| Compound | Space group | Case | Functional | Remark | Formation energy from the elements [eV/atom] | expt. |
|---|---|---|---|---|---|---|
| Cu2GeTe3 | Cc | - | DFT-r2SCAN | - | -0.12 | Cu2GeTe3 (phase not stated): formation enthalpy = -92 kJ/mol, or -0.159 eV/atom (298 K, EMF) |
| TaVS<sub>2</sub>Se<sub>2</sub> | R3m | - | rMS-RPBEl | doubtful: it includes the strain energy of another functional's geometry | -0.75 | - |
| CaLa2RhO6 | R-3 | - | DFT-r2SCAN | - | -2.78 | - |
| TaTiVHfS<sub>8</sub> | P2/m | - | r2SCAN+D3(BJ) | - | -1.45 | - |
| BaAuF<sub>5</sub> | P-1 | - | rVV10 | doubtful: it includes the strain energy of another functional's geometry | -2.36 | - |
| Hf<sub>2</sub>Nb<sub>2</sub>WC<sub>5</sub> | R3m | R3m ordering, 30% unlike pairs | DFT-r2SCAN | - | -0.73 | - |
| Co<sub>2</sub>AgRu<sub>4</sub> | Imm2 | - | DFT (LDA) | doubtful: it includes the strain energy of another functional's geometry | 0.27 | - |
| C<sub>18</sub>H<sub>10</sub>Cl<sub>2</sub>As<sub>2</sub>O<sub>4</sub> | P2<sub>1</sub>/c | - | r2SCAN+D3(BJ) | - | -0.15 | - |